DFT results

the reaction Ir(C2H4)2(acac)* → Ir(C2H4)2* + acac* on Ir(211) precovered with 1.6 acac per nm², 1.82 nm² cell, acac: acetylacetonate | RPBE//rev-vdW-DF2 (remark: the layer has a lower arrangement that the search missed; the layer rearranges into a higher form than its reference, and a lower one may exist; the search may have missed a lower arrangement of the layer; DFT didn't follow the whole path) | transition-state level on the energy profile, with the gas-phase reactant as zero: 1.03 eV | change in transition-state energy from the clean surface, with both energies relative to the gas: 1.74 eV